PBEsol, from the optical spectrum run on intermetallic LuNiGa4 (Cmcm), wavelength: 633, thickness: 10 finished: plasma energy of the free electrons = 4.78 eV
r2SCAN, from the optical spectrum run on S3SeTa2 (P-3m1) finished: plasma energy of the free electrons = 3.63 eV
r2SCAN+rVV10, from the optical spectrum run on Ca2PdH5 (Immm), wavelength: 633, thickness: 10 finished: plasma energy of the free electrons = 4.06 eV
r2SCAN, from the optical spectrum run on intermetallic Na5Li2Hg (P4/mmm) finished: plasma energy of the free electrons = 5.62 eV
r2SCAN+rVV10, from the optical spectrum run on ZrSiTe (P4/nmm) finished: plasma energy of the free electrons = 3.40 eV
PBEsol, from the optical spectrum run on intermetallic BaMg2Al3 (P6/mmm), wavelength: 250, thickness: 10 finished: plasma energy of the free electrons = 5.24 eV
r2SCAN+rVV10, from the optical spectrum run on ThZrN2 (R-3m) finished: plasma energy of the free electrons = 5.41 eV
r2SCAN, from the optical spectrum run on intermetallic CaMg2Rh (Cmcm) finished: plasma energy of the free electrons = 4.34 eV